First-principles data

AlLaO$_3$ (P3m1) was studied in SevenNet-l3i5 (machine-learned potential), where its energy of formation equals -2.8 eV/atom. Experiment gives La2Al2O6 (R-3c) a formation enthalpy of -3588 kJ/mol (298 K).

Within LDA, an isolated sheet of ordered PdSe$_{0.5}$Te$_{0.5}$ (at the lattice parameters of Mn$_2$SeTe) (remark: doubtful) is found to have a work function of 5.2 eV.

Within GGA-PBE, a sheet of NbS2 is found to have a work function of 6.1 eV.

Within HSE06@PBE, BrCs (Fm$\bar{3}$m) (at the lattice parameters of CsCl) is found to have a calculated smallest direct gap of 5.891 eV. Experimentally, unstrained BrCs (Pm-3m) has a band gap of 7.3 eV.

Within PET-OMAD-S (machine-learned potential), HfSi$_8$W$_3$ (Cmmm) is found to have a bulk modulus of 192 GPa.

Mn7NiCr4O16 (C222) was studied in r²SCAN, where its net moment equals 0.1 μB/atom.

Within GGA-PBEsol, ordered Si$_{0.5}$Sn$_{0.5}$ (R3m) is found to have a volume of 27 Å³/atom.

As$_2$In$_3$P (Pmm2) ((001) biaxial strain, ε = -1%) was studied in GGA-PBEsol, where its volume equals 27 Å³/atom.

NbSiW (P$\bar{6}$2m) was studied in GGA-PBEsol, where its elastic constant C44 equals 151.7 GPa, its Poisson's ratio (Hill average) equals 0.284, its longitudinal speed of sound in a polycrystal equals 6.088 km/s, its transverse speed of sound in a polycrystal equals 3.343 km/s and its elastic Debye temperature equals 448.1 K.

B$_6$N$_7$Sc (Fmm2) was studied in PET-OMat-S+D3(BJ) (machine-learned potential) (remark: without LO-TO splitting), where its top optical phonon equals 1506 cm-1.

An isolated sheet of HfSe$_2$SnTe$_2$ was studied in r²SCAN, where its density of states within about 0.2 eV of the Fermi level equals 0.243 states/eV per atom.

ordered Zr$_{0.5}$Ti$_{0.5}$Ge (Pmmn) was studied in GGA-PBE, where its calculated band gap equals 0.0 eV.